ωB97X-D3(BJ) run on gaseous ClO2⁻, singlet, anion of: chlorine dioxide finished: central atom–ligand distance d(Cl–O) = 1.555 Å, ∠O–Cl–O = 113 deg